At the r2SCAN meta-GGA level, TiFeCoAl (#216) shows a Poisson's ratio (Hill average) of 0.210, a longitudinal speed of sound in a polycrystal of 7.841 km/s, a transverse speed of sound in a polycrystal of 4.749 km/s and an elastic Debye temperature of 683.4 K.
At the DFT (PBEsol) level, ordered Sr$_2$Ag$_2$As$_{0.5}$P$_{0.5}$Bi (#156) shows a formation energy of -0.66 eV/atom.